Simulation summary

Crystal	Case	Theory	Remark	C_Q (e²qQ/h) of ¹¹⁵In [MHz]
non-crystalline InGaZnO₄	In atom (bonded to 6 O; 3.91 Å from the defect) at interstitial H (charge +1; as a hydroxyl; nearest metals Zn at 2.4 Å, Zn at 2.5 Å, Zn at 2.6 Å, In at 2.7 Å and Zn at 2.9 Å)	HSE06 on r2SCAN geometries	such values missed their lab check, which had only other elements; a learned potential made the glass; includes a lasting rearrangement of the glass	-179